Compound & Case & Method & Remark & Bader charge of the attacked W [e] & Bader charge of the leaving O [e] \\
\hline
non-crystalline WO$_3$ & reaction W-O + HBr → W-Br + H-O of one molecule with one W-O bond, at one 1.7 Å bond picked for a low transition state, with the attacked W bonded to 5 O, and the leaving O to 1 W, before the molecule comes & r2SCAN+rVV10 & a learned potential made the glass; its cells are open ones, with large voids & 2.98 & -0.80 \\